First-principles data

Calculations on I in place of one Ru atom 3.9 Å below the stepped Ru(10-15) surface with rev-vdW-DF2 yield a height of I above the clean surface's top atoms of -3.81 Å, a displacement of I from the lattice site of 0.07 Å, a distance from I to the nearest Ru of 2.71 Å, a Bader charge of I of 0.13 e and a largest displacement of a host atom of 0.18 Å. Calculations on (cyclopentadienyl)tris(dimethylamido)hafnium adsorbed on a full inhibitor layer of (dimethylamino)trimethylsilane (bound by SiMe3(NMe2) → SiC5H14N* + ½ H2; 2.0 per nm²) on clean tungsten (110) surface (1.48 nm² surface unit cell, gas-phase pressure of 10 Pa) with transition-state theory on r2SCAN+rVV10 (remark: not checked against measurements; with estimated vibrations) yield a log10 of the equilibrium fractional coverage by the intact molecule, ignoring reactions (250 °C) of -9.5. With harmonic transition-state theory on optB88-vdW//rev-vdW-DF2, we obtain for the reaction CH2OH* → HCHO* + H* on Ir(211) (remark: the same calculation in rev-vdW-DF2 missed its lab check on barriers) a log10 of the forward rate constant in s⁻¹ (200 °C) of 7.7, a log10 of the forward rate constant in s⁻¹ (300 °C) of 8.5, a log10 of the forward rate constant in s⁻¹ (400 °C) of 9.2 and a log10 of the backward rate constant in s⁻¹ (300 °C, per site at unit coverages) of 3.4. Calculations on the etch step (*O)2SiF2 + FNO(g) → (*O)SiF3 + *ONO (FNO breaking the Si-O back bond; once the site has reacted with 1 HF) on α-cristobalite SiO2(101) with 4.9 single silanols per nm² (1.63 nm² cell) with transition-state theory on RPBE//r2SCAN+rVV10 (remark: r2SCAN+rVV10 missed its lab check on barriers; a lower path may exist) yield a log10 of the rate of crossing the barrier in s⁻¹ (from the gas at 1 Torr, per free site, 25 °C) of -12.4, a log10 of the rate of crossing the barrier in s⁻¹ (from the gas at 1 Torr, per free site, 250 °C) of -6.5, a log10 of the rate of crossing the barrier in s⁻¹ (from the gas at 1 Torr, per free site, 600 °C) of -3.2 and a log10 of the rate constant of crossing the barrier in s⁻¹ (from the adsorbed state, 25 °C) of -3.1. With HSE06 on r2SCAN+rVV10 geometries, we obtain for a free-standing (001) film of 5 cation layers cut from anatase (I41/amd) TiO2 (bare) (remark: this method missed its lab check; the k-mesh can miss a band edge) an ionisation energy (from the bulk band edge, mean of both faces) of 7.93 eV. With LAK on r2SCAN geometries, we obtain for an O atom (neighbours In at 2.13 Å (which has 5 O), Ga at 2.17 Å (5 O), In at 2.21 Å (5 O), In at 2.25 Å (6 O); 2.35 Å from the defect) at an O vacancy (charge +2; the missing O was bonded to 3 In and 1 Zn; nearest metals In at 2.2 Å, In at 2.4 Å, Zn at 2.5 Å, In at 2.5 Å and Zn at 3.1 Å) in a-InGaZnO4 (remark: such values missed their lab check; a learned potential made the glass) a quadrupole coupling C_Q of ¹⁷O of 3.61 MHz and a field-gradient asymmetry η of 0.54. With r²SCAN, we obtain for an O atom (bonded to 3 In and 1 Ga; 2.78 Å from the defect) at an O vacancy holding one H (charge +1; as H on metal; the missing O was bonded to 3 In and 1 Ga; nearest metals Ga at 1.7 Å, In at 2.2 Å, In at 2.5 Å, Ga at 3.3 Å and In at 3.4 Å) in amorphous In-Ga-O with In:Ga = 3:1 (remark: such values missed their lab check; a learned potential made the glass) a quadrupole coupling C_Q of ¹⁷O of 3.62 MHz and a field-gradient asymmetry η of 0.16. With HISS, we obtain for O interstitial in amorphous In-Ga-Zn-O (In:Ga:Zn = 2:1:2) (at a site where it rests at charge 0 as a peroxide ion, with O bonded to Zn at 1.99 Å, Zn at 2.05 Å, and O bonded to Ga at 2.10 Å, In at 2.24 Å, Zn at 2.25 Å) (remark: a learned potential made the glass; not checked against measurements, and a related check on crystals missed; a single hole may be bound too weakly; one site in one model) a transition level below conduction band (0/-1) of 0.30 eV, a transition level below conduction band (-1/-2) of 1.78 eV, a transition level above valence band (0/-1) of 2.83 eV and a transition level above valence band (-1/-2) of 1.36 eV. Calculations on gaseous RhF2(OH)⁺ (doublet, cation of: difluoro(hydroxo)rhodium) with ωB97X-D3(BJ) (remark: a ground state's spin is unsure) yield a Rh-F distance (center to ligand) of 1.773 Å, a Rh-O distance of 1.753 Å, a F-Rh-F angle of 123 degrees, a smallest F-Rh-O angle of 118 degrees and a largest F-Rh-O angle of 119 degrees. With DD-PBE0 on r2SCAN+rVV10 geometries, we obtain for LaErO3 in Pnma (remark: 4f levels left out) a calculated band gap of 6.84 eV. Calculations on the gas-phase dissociative ionization e⁻ + MoF2 → MoF + F⁺ + 2 e⁻ with CCSD(T)//ωB97X-D3(BJ) (remark: not checked against measurements) yield a thermochemical threshold energy at 0 K of 22.58 eV. With r2SCAN-D4//ωB97X-D3(BJ), we obtain for electron-attachment-induced fragmentation of gaseous Co(OAc) into OAc⁻ and a neutral cobalt atom (remark: not checked against measurements) a thermochemical threshold energy at 0 K of 0.66 eV. With HSE, we obtain for Ir on Hf's site in monoclinic HfO2 in P21/c (net spin 1 μB at charge -4 and 0 μB at charge -5, in a metastable form at charge -4) (remark: it has rearranged away from the named sites; one charge is never the lowest (negative U); such barriers missed their lab check, and real ones can be far lower) a classical capture barrier from the configuration-coordinate curves (electron capture at charge -4) of 0.00 eV and a Marcus capture barrier (electron capture at charge -4) of 0.00 eV. Calculations on the reaction AlCl2* → AlCl* + Cl* on Cu(111) with r2SCAN+rVV10//rev-vdW-DF2 (remark: the same calculation in rev-vdW-DF2 missed its lab check) yield an activation barrier from the adsorbed reactant of 0.25 eV. With r2SCAN-D4//ωB97X-D3(BJ), we obtain for cleavage of the AsO2–F bond in gas-phase AsO2F (remark: not checked against measurements) a bond dissociation energy at 0 K of 3.74 eV. With HSE, we obtain for a substitutional nitrogen impurity at the oxygen site in alpha-Al2O3 (charge +2, spin 1/2, about C1 symmetry, nucleus: Al with 5 O at 1.85 to 1.99 Å and 1 N at 1.96 Å, 1.96 Å from the atom with the most spin) (remark: the isotropic part lacks core polarization) a principal ²⁷Al hyperfine value (smallest in size) of -18.9 MHz, a principal ²⁷Al hyperfine value (middle in size) of -20.4 MHz and a principal ²⁷Al hyperfine value (largest in size) of -20.6 MHz. With RPBE//r2SCAN+rVV10, we obtain for the reaction PH2* + H* → PH* + H2(g) (elimination from an adsorbed fragment; the group's H leaves with the other site's H, and its P atom bonds to that site) at two neighbouring atoms of a step's edge (Si-PH2 and Si-H) on otherwise H-covered Si(001)-2×1 with unrebonded SB steps (4.73 nm² cell) (remark: not checked against measurements) a reaction energy (to the separated products) of 0.93 eV, a reaction energy (to the adsorbed products, before desorption) of 0.97 eV and a desorption energy of the gaseous product of -0.03 eV. Calculations on a tin interstitial defect in GaAs (in the energetically most favorable arrangement on its migration route) with HSE (remark: a rival form or path lies close; the same calculation in r2SCAN missed its lab check) yield a relaxation volume (charge +2, Fermi level at the valence band top) of 33.8 Å³ and a relaxation volume (charge +2, Fermi level at the conduction band bottom) of 71.3 Å³. With HSE06 on r2SCAN geometries, we obtain for an In atom (neighbours O at 2.16, 2.20, 2.24, 2.24 and 2.28 Å; H at 1.91 Å; nearest metal Zn at 3.28 Å; 1.91 Å from the defect) at an O vacancy holding two H (charge +1; as two H on metals; the missing O was bonded to 2 In and 2 Zn; nearest metals Zn at 2.1 Å, In at 2.3 Å, In at 2.5 Å, In at 3.0 Å and Zn at 3.3 Å) in amorphous In-Zn-O with In:Zn = 2:1 (remark: a learned potential made the glass; the structure isn't a minimum in HSE06; this form is never the stable one in HSE06) a net s spin on the atom (in its PAW sphere) of -0.008 electrons, a net p spin on the atom (in its PAW sphere) of 0.002 electrons and a net d spin on the atom (in its PAW sphere) of 0.012 electrons. Calculations on the gas-phase ion-pair formation e⁻ + ZnMe(OEt) → ZnMe⁻ + OEt⁺ (rearranged) + e⁻ with CCSD(T)//ωB97X-D3(BJ) (remark: not checked against measurements) yield a thermochemical threshold energy at 0 K of 9.39 eV. Calculations on a surface Y atom (bonded to 5 O, and to O of the adsorbate; 1.3 Å below the adsorbate-free surface's top heavy atom; one of 2 alike) beside the adsorbed product of the step O-H* + MoO2Cl2 → O-MoO2Cl* + HCl on surface-hydroxylated bixbyite-structured Y2O3(111) bearing 3.1 bridge-bonded OH per nm² (areal coverage of 0.52 per square nanometer) with HSE06 ΔSCF on r2SCAN+rVV10 geometries (remark: its lab check passed, but had no case like this; its calibration, in a metal, may not carry over; the product may have lower forms; less sure for a transition metal in a compound) yield a core-level Y 3d5/2 binding energy (from the vacuum level of the adsorbate-free surface, calibrated to one measured line) of 160.22 eV. With r2SCAN + T-matrix and Boltzmann transport, we obtain for a substitutional sodium impurity at the silicon site in β-Si3N4 (q = -3, without phonon-carrier scattering, orientational average) (remark: this method missed its lab check on dopants that give free carriers; the defect's scattering is probably a little low; rough, as it's largely extrapolated to long waves; this method makes the pure crystal's conductivity far too high) a lattice thermal conductivity at 300 K (1e21 defects/cm³) of 22.9 W/(m K). With one-shot HSE06 on r2SCAN+rVV10 orbitals and geometries, we obtain for an isolated slab with 6 metal-atom layers built from bulk P42/nmc Hf0.5Zr0.5O2 in the (101) orientation (indexed on a 3.6 × 3.6 × 5.2 Å cell, Hf and Zr in alternate planes, bare, doped with 2 La for Hf and 1 O vacancy per 45 Å² cell, dopants in the outermost cation layer) (remark: not checked against measurements; the doped film is only metastable) a solution energy (taking up hexagonal La2O3 and giving off monoclinic HfO2) of -1.194 eV per La. With DD-r2SCAN, we obtain for a nitrogen monovacancy in AlN (spin magnetic moments of 1 and 0 μB in charge states 0 and -1, respectively) (remark: the spin is unsure; a lower electronic state was found; such barriers missed their lab check, and real ones can be far lower) a classical capture barrier from the configuration-coordinate curves (electron capture at charge 0) of 0.03 eV and a Marcus capture barrier (electron capture at charge 0) of 0.03 eV. Calculations on the aqueous cleavage of the Si-N bond of Si(CH2SiH3)(OH)2-NHSiH3 (a cluster model of SiCN) by HF with H3O⁺ (3 further explicit waters, etchant at 1 mol/L, its parts already together, associative path) with ωB97M-V/SMD//B3LYP-D4 (remark: this method missed its lab check; ωB97M-V's Si-N barriers are far below those from measured etch rates) yield a gas-phase electronic part of the Gibbs energy barrier at 25 °C of -104.7 kJ/mol, a continuum solvation part of the Gibbs energy barrier at 25 °C of 60.3 kJ/mol, a zero-point part of the Gibbs energy barrier at 25 °C of 13.9 kJ/mol, a thermal enthalpy part of the Gibbs energy barrier at 25 °C of 0.5 kJ/mol and an entropic (-TΔS) part of the Gibbs energy barrier at 25 °C of 53.1 kJ/mol. Calculations on the dissociation of adsorbed CH3CH2CH3 into adsorbed CH3CH2CH2 and H on Rh(111) with harmonic transition-state theory on optB88-vdW//rev-vdW-DF2 (remark: the same calculation in rev-vdW-DF2 missed its lab check on barriers) yield a log10 of the forward rate constant in s⁻¹ (200 °C) of 6.0, a log10 of the forward rate constant in s⁻¹ (300 °C) of 7.1, a log10 of the forward rate constant in s⁻¹ (400 °C) of 7.9, a log10 of the backward rate constant in s⁻¹ (300 °C, per site at unit coverages) of 9.0 and a log10 of the reaction probability per collision from the gas (300 °C) of -3.8. With r2SCAN-D4/SMD//B3LYP-D4, we obtain for the reaction in water of the HF2⁻ anion with the silicon nitride model compound Si(NH2)2F-NHSiH3 to break the Si–N bond (with 3 extra explicit solvent waters and 1 molar etchant, a second alternative (associative) to the lowest-lying pathway found) (remark: this method missed its lab check; ωB97M-V's Si-N barriers are far below those from measured etch rates) a Gibbs energy barrier at 25 °C (largest rise from the reactants or any minimum reached first) of 56.6 kJ/mol. With r2SCAN+rVV10//rev-vdW-DF2, we obtain for the reaction W(C6H6)2(g) + 2 SiCl4(g) + 4 H2(g) → WSi2(s) + 2 C6H6(g) + 8 HCl(g) (remark: this method missed its lab check, putting depositions too far uphill) an electronic reaction energy of 2.69 eV, a reaction free energy with each gas at 1 bar (200 °C) of 0.40 eV, a reaction free energy with each gas at 1 bar (300 °C) of -0.08 eV and a reaction free energy with each gas at 1 bar (400 °C) of -0.56 eV. With r²SCAN, we obtain for an O atom (bonded to 2 In and 2 Zn; 3.55 Å from the defect) at an O vacancy holding one H (charge +1; as H on metal; the missing O was bonded to 1 In and 2 Zn; nearest metals Zn at 1.9 Å, In at 2.0 Å, Zn at 2.0 Å, In at 3.2 Å and Zn at 3.3 Å) in amorphous In-Zn-O with In:Zn = 1:2 (remark: such values missed their lab check; a learned potential made the glass) a quadrupole coupling C_Q of ¹⁷O of 5.29 MHz and a field-gradient asymmetry η of 0.45. With r2SCAN-D4//ωB97X-D3(BJ), we obtain for the TaBr + Br⁺ + 2e⁻ channel in the electron ionization of gas-phase TaBr2 (remark: not checked against measurements; includes a large, rough spin-orbit shift; a ground state's spin is unsure) a thermochemical threshold energy at 0 K of 16.64 eV. Calculations on an extra molybdenum atom in organosilicate glass (SiCOH) with one methyl group per three Si (mean over the most stable site of each cell) with HSE06 on r2SCAN geometries (remark: not checked against measurements; the glass is a bond-switching model) yield a transition level above valence band (+2/+1) of 2.75 eV and a transition level above valence band (+1/0) of 4.36 eV. With LAK on r2SCAN geometries, we obtain for an O atom (bonded to 1 Ga and 2 Zn; 3.38 Å from the defect) at an O vacancy holding one H (charge -1; as H on metal; the missing O was bonded to 1 In and 2 Ga; nearest metals Ga at 1.9 Å, In at 2.0 Å, Ga at 2.7 Å, Zn at 3.1 Å and Zn at 3.3 Å) in amorphous In-Ga-Zn oxide (In:Ga:Zn = 2:1:1) (remark: such values missed their lab check; a learned potential made the glass; it may ionize in a larger cell; metals trap two of the electrons, and in HSE06 such forms are almost never as stable as charge +1) a quadrupole coupling C_Q of ¹⁷O of 4.46 MHz.